* TaNb2Mo3(010) (No. 65), film thickness 4.6 Å: r²SCAN γ_surf 2.7 J m⁻²
* CrIr(110) (No. 123), film thickness 13.1 Å: PET-OMat-S (machine-learned potential) γ_surf 2.9 J m⁻²
* PtCu6(10-11) (No. 148), film thickness 12.9 Å: HSEsol (remark: doubtful: it includes the strain energy of another functional's geometry) γ_surf 1.8 J m⁻²
* Sc3AsTe2(010) (No. 15), film thickness 6.0 Å: r²SCAN γ_surf 1.2 J m⁻²
* CeSiO4(110) (No. 141), film thickness 9.9 Å: r²SCAN γ_surf 1.1 J m⁻²
* MnCu2In (Fm-3m), (110) surface, 8.6 Å film: r²SCAN+rVV10 γ_surf 1.4 J m⁻²
* Cd3SSe2 (P63mc), (10-10) surface, 11.0 Å film: GGA-PBEsol γ_surf 0.3 J m⁻²
* lacunar spinel V4GaSe8 (F-43m), (001) surface, 15.1 Å film: r²SCAN+D3(BJ) (remark: doubtful: it includes the strain energy of another functional's geometry) γ_surf 0.5 J m⁻²
* Be2HgZnTe4(11-20) (No. 156), film thickness 4.2 Å: HSE γ_surf 0.1 J m⁻²
* Mg3ZnO4(100) (No. 44), film thickness 7.0 Å: vdW-DF-C09 (remark: doubtful: it includes the strain energy of another functional's geometry) γ_surf 1.5 J m⁻²
* Sn2Se3(10-11) (No. 167), film thickness 8.7 Å: PET-MAD-S 1.6 (machine-learned potential) γ_surf 0.3 J m⁻²
* AgCdAlTe3(010) (No. 8), film thickness 8.9 Å: r²SCAN γ_surf 0.3 J m⁻²
* WCrB(100) (No. 71), film thickness 4.6 Å: r²SCAN γ_surf 4.2 J m⁻²
* Rh5Al (P4/mmm), (110) surface, 7.7 Å film: r²SCAN γ_surf 2.4 J m⁻²
* Au5Ag4Zn(110) (No. 123), film thickness 8.1 Å: r²SCAN γ_surf 1.0 J m⁻²
* Fr2Tl3I5 (C2/m), (010) surface, 7.6 Å film: HSE γ_surf 0.1 J m⁻²
* HfZrSi2 (P4/mmm), (110) surface, 5.3 Å film: PET-OMAD-S (machine-learned potential) γ_surf 1.2 J m⁻²
* NaCl-type CeO(001), film thickness 7.4 Å: LDA (remark: doubtful: it includes the strain energy of another functional's geometry) γ_surf 1.5 J m⁻²
* Rh5AgIn4(101) (No. 123), film thickness 9.4 Å: r²SCAN+rVV10 γ_surf 2.2 J m⁻²
* Zr4FeGa (P4/mcc), (110) surface, 13.7 Å film: N12 (remark: doubtful: it includes the strain energy of another functional's geometry) γ_surf 1.7 J m⁻²
* WMo10(100) (No. 12), film thickness 4.8 Å: MACE-MPA-0 (machine-learned potential) γ_surf 2.8 J m⁻²
* Fr4RbBr5(001) (No. 71), film thickness 12.8 Å: r²SCAN+rVV10 γ_surf 0.2 J m⁻²
* In3GaPAs3(010) (No. 8), film thickness 4.2 Å: GGA-PBEsol γ_surf 0.5 J m⁻²
* LiAlSe2 (Pna21), (010) surface, 8.3 Å film: revTPSS (remark: doubtful: it includes the strain energy of another functional's geometry) γ_surf 0.4 J m⁻²
* V2CrMn(110) (No. 225), film thickness 4.0 Å: PET-OMat-S (machine-learned potential) γ_surf 2.8 J m⁻²
* TaRu2In(110) (No. 225), film thickness 8.9 Å: HSE (remark: doubtful: it includes the strain energy of another functional's geometry) γ_surf 2.5 J m⁻²
* Sc3BiTe2 (I4/mmm), (110) surface, 5.8 Å film: HSE (remark: doubtful: it includes the strain energy of another functional's geometry) γ_surf 0.3 J m⁻²
* Co5GeSi4(110) (No. 83), film thickness 18.1 Å: BEEF-vdW (remark: doubtful: it includes the strain energy of another functional's geometry) γ_surf 1.0 J m⁻²
* NiYb(010) (No. 62), film thickness 5.8 Å: HSE (remark: doubtful: it includes the strain energy of another functional's geometry) γ_surf 1.0 J m⁻²
* V2Rh3(110) (No. 71), film thickness 8.6 Å: HSE (remark: doubtful: it includes the strain energy of another functional's geometry) γ_surf 2.4 J m⁻²
* ScPdSi (Pnma), (001) surface, 11.2 Å film: GGA-PBEsol γ_surf 2.0 J m⁻²
* Cd5S4Se (R-3m), (11-20) surface, 7.7 Å film: GGA-PBEsol γ_surf 0.6 J m⁻²